Calculations on Fe2Cu4Al5In3 (space group C2) with r2SCAN meta-GGA yield an electronic density of states near the Fermi level (within about 0.4 eV) of 0.304 states/eV per atom, a spin polarization ratio near the Fermi energy of -31.04 % and a largest atomic spin magnetic moment of 1.895 μ_B.

With HSEsol, we obtain for the (010) surface of α-RuP4 (film 9.3 angstroms in thickness) an E_vac − E_VBM of 5.65 eV.